Simulation summary

1. Mg2SnPbS2Se2 [Cm]: PET-OMAD-S+D3(BJ) (machine-learned potential) formation enthalpy -1.0 eV/atom